Q: What does r2SCAN+rVV10 give for AgCd$_2$InSe$_4$ (silver cadmium indium selenide) in I$\bar{4}$2m?
A: The ratio of bulk modulus to shear modulus is 4.03, the longitudinal wave velocity is 3.56 km s⁻¹, the transverse elastic wave velocity v$_t$ is 1.54 km s⁻¹, the v$_m$ is 1.74 km s⁻¹, the Debye temperature T$_D$ is 171 K and the theoretical minimum κ$_L$ is 0.40 W/m·K.

Task: estimate the r²SCAN result for ordered CoIn$_{0.2}$Al$_{0.8}$ in P4/mmm.
Answer: C11 269 GPa, C12 89.8 GPa, C13 109 GPa, C33 278 GPa, C44 135 GPa and C66 134 GPa